First-principles data

reaction Mo(N(CH3)2)4(g) + 2 SiH(CH3)3(g) → Mo(s) + 2 Si(CH3)3(N(CH3)2)(g) + 2 HN(CH3)2(g) by ωB97M(2) with measured sublimation enthalpies (remark: the same calculation in ωB97M-V missed its lab check) -> ΔH_r at 298 K -2.91 eV
reaction Ir(C2H4)2(acac)(g) + 47/2 H2O2(g) → Ir(s) + 9 CO2(g) + 31 H2O(g), acac: acetylacetonate by ωB97M-V with measured sublimation enthalpies (remark: this method missed its lab check) -> ΔH_r at 298 K -77.73 eV
rhodium deposition via RhH(PF3)4(g) + 2 H2O2(g) → Rh(s) + 4 POF3(g) + 5/2 H2(g) by CCSD(T) with measured sublimation enthalpies -> ΔH_r at 298 K -7.74 eV
reaction Ru(CH2CHCHCH2)(PhEt)(g) + 14/5 N2H4(g) → Ru(s) + 4/5 PhEt(g) + 28/5 HCN(g) + 34/5 H2(g), PhEt: ethylbenzene by ωB97M(2) with measured sublimation enthalpies (remark: the same calculation in ωB97M-V missed its lab check) -> ΔH_r at 298 K 3.68 eV